With r2SCAN, we obtain for Ca₂Ru₂O₇ (calcium ruthenium oxide) (space group Ima2, no. 46) a conduction-band effective mass of 1.40 m₀. With r2SCAN+rVV10, we obtain for C20H34N4O8 (space group P-1) a conduction-band effective mass of 7.60 m₀. Calculations on Ra₂ZrSnO₆ (radium zirconium tin oxide) (space group Fm3̄m, no. 225) with r2SCAN yield a conduction-band effective mass of 0.47 m₀. Calculations on RbGaBP₂O₈(OH) (space group P2₁/c, no. 14) with r2SCAN yield a conduction-band effective mass of 0.53 m₀. Calculations on perovskite CaTcO₃ with r2SCAN yield a conduction-band effective mass of 0.68 m₀. Calculations on Rb₃Li₃As₂ (rubidium lithium arsenide) (space group R3̄m, no. 166) with r2SCAN+rVV10 yield a conduction-band effective mass of 0.22 m₀. Calculations on RaCdOTe (space group P63mc) with r2SCAN+rVV10 yield a conduction-band effective mass of 0.20 m₀. With r2SCAN+rVV10, we obtain for FrMgAuS2 (space group Cmme) a conduction-band effective mass of 0.45 m₀. With r2SCAN+rVV10, we obtain for C₁₃H₁₃NO₃ (space group P2₁, no. 4) a conduction-band effective mass of 6.30 m₀. Calculations on C₂₁H₄₄LiN₃Si₂ (space group P1, no. 1) with r2SCAN+rVV10 yield a conduction-band effective mass of 1.10 m₀. Calculations on RbLiZnO2 (space group I-4m2) with r2SCAN yield a conduction-band effective mass of 0.36 m₀. Calculations on NaAu2F7 (space group C2/c) with r2SCAN yield a conduction-band effective mass of 6.80 m₀. Calculations on Ag₂Co₂GeO₆ (space group C2/m, no. 12) with r2SCAN+U yield a conduction-band effective mass of 0.42 m₀. Calculations on K5Nb(CN)8 (space group I-4) with r2SCAN yield a conduction-band effective mass of 3.00 m₀. Calculations on MnF3 (space group P321) with r2SCAN+U yield a conduction-band effective mass of 2.70 m₀. With r2SCAN+rVV10, we obtain for C₁₄H₁₀CdN₆Zn (space group Cccm, no. 66) a conduction-band effective mass of 7.70 m₀. Calculations on TlBrO₄ (space group Pnma, no. 62) with r2SCAN yield a conduction-band effective mass of 1.30 m₀. Calculations on Pb₂PdBr₆ (lead palladium bromide) (space group P2₁/c, no. 14) with r2SCAN+rVV10 yield a conduction-band effective mass of 2.40 m₀. With r2SCAN, we obtain for Na₂UO₄ (sodium uranium oxide) (space group Pbam, no. 55) a conduction-band effective mass of 13.00 m₀. With r2SCAN+rVV10, we obtain for Sr(ClO2)2 (space group Ccce) a conduction-band effective mass of 0.73 m₀. Calculations on Ra₂PmRuO₆ (radium promethium ruthenium oxide) (space group Fm3̄m, no. 225) with r2SCAN yield a conduction-band effective mass of 0.85 m₀. With r2SCAN, we obtain for CaYO₂Cl (space group C2/m, no. 12) a conduction-band effective mass of 0.47 m₀. With r2SCAN, we obtain for ZrSnSi₂O₇ (space group C2, no. 5) a conduction-band effective mass of 1.40 m₀. With r2SCAN, we obtain for Lu2TiO5 (space group Cmcm) a conduction-band effective mass of 5.40 m₀.